DFT results

At the DD-r²SCANH with spin-orbit coupling level, Na2SbAsSe4 (C2) shows a DD-r2SCANH minimum direct gap minus fundamental gap of 0.17 eV.
According to r²SCAN+U, AuFeLi₂O₄ (P2/m) has a total magnetic moment per atom of 0.0 μB/atom.
According to r2SCAN, Mo2N (I41/amd) has a shear modulus of elasticity of 92 GPa and an elastic modulus of 252 GPa. As measured, Mo2N (fcc, Fm-3m) has a Young's modulus of 401 GPa (film, nanoindentation).
According to r2SCAN, C₄N₅Nb₅Sc₄ (P3̄m1) has an E_hull (compound itself excluded from the hull) of 23 meV per atom and a N(EF) of 0.25 per eV per atom.
According to anisotropic Eliashberg theory in r²SCAN, Ga₇Pt₃ (Im3̄m) has an anisotropic Eliashberg Tc (r2SCAN) of 0.0 K.
According to HSE06, HgNa₂S₄Sn (I4̄) has a calculated band gap of 2.6 eV.
At the r2SCAN level, BaCd₂LiMgSb₄Y (P2₁/m) shows a volume per atom of 30 Å^3/atom.
At the HSE06 level, AgBS2 (R3c) shows a calculated direct band gap of 2.84 eV and a calculated band gap with SOC of 2.78 eV.
According to r2SCAN, the (110) facet of GaSe (gallium selenide) (I4/mcm) (remark: may be polar) has a surface energy per unit area of 0.5 J/m².
At the r2SCAN level, CdCu₂S₂Se₂Sn (C2) shows a mass density of 5.28 g/cc, an E_hull (compound itself excluded from the hull) of 16 meV per atom and a cohesive energy of the solid of 3.37 eV atom⁻¹.
According to r²SCAN+rVV10, GaN (gallium nitride) (P4/nmm) has a total magnetic moment per atom of 0.0 μB/atom.
According to strained cells' stresses (r²SCAN), GaP (P42/mnm) (temperature: 300, bands: hse06, carriers: holes, doping: 19) has a longitudinal (P-wave) modulus fed into AMSET of 134 GPa.
At the r2SCAN level, Ba2LaPN4 (P21/m) shows a bulk modulus B of 64 GPa.
At the r2SCAN level, the Al₃ClK₂O₁₂Si₃Tl₂(110) surface (P23) (remark: perhaps lowered by a distortion) shows a surface energy per unit area of 1.0 J/m².
At the r²SCAN+U level, BrF₅MoTl₃ (Cm) shows a shear modulus of elasticity of 6 GPa and an elastic modulus of 18 GPa.
According to Boltzmann transport at a constant relaxation time (r²SCAN's bands fitted to HSE06's, with spin-orbit coupling), BaPbSr₂Te₄ (Cmmm) (temperature: 600, bands: hse06, doping: 21) has a p-type Seebeck coefficient S (CRTA, p = 10²¹ cm⁻³, T = 600 K) of 139 uV/K, a conductivity effective mass m*c at 600 K for a hole concentration of 10²¹ cm⁻³ of 1.78 m₀, a complexity factor Nv*K* for p-type doping of 10²¹ carriers/cm³ at 600 K of 1.9, a p-type power factor maximised over carrier concentration at 600 K for a 10 fs scattering time of 31.0 μW/(cm K²), a best-axis power factor S²σ at optimal hole doping at 600 K for a relaxation time of 10 fs of 35.4 μW/(cm K²) and a p-type power factor anisotropy at 600 K (best-axis peak over worst-axis value at the same doping) of 1.3.